According to HSE06 hybrid DFT, the (V_Al–S_N) defect complex in AlN (Q = +1, S = 3/2, point group ~Cs) (remark: the ground state is unsure) has a total spin population on the Al atoms of 0.06 electrons, a total spin population on the N atoms of 2.79 electrons and a total spin population on the S atoms of 0.15 electrons.
According to r2SCAN on HSE06 geometries, the (V_Al–N_O) defect complex in theta-Al2O3 (charge 0, spin 1, on the Al site with 4 O at a mean 1.77 Å and the O site with 3 Al at a mean 1.83 Å, about Cs symmetry) has a total spin population on the Al atoms of 0.06 electrons, a total spin population on the N atoms of 1.38 electrons and a total spin population on the O atoms of 0.56 electrons.